Computed values

When a two-dimensional crystal of Li₃AlGa₂S₆ (C2) (1L) is calculated with PET-OMat-S+D3(BJ) (machine-learned potential), the enthalpy of formation is -0.9 eV per atom.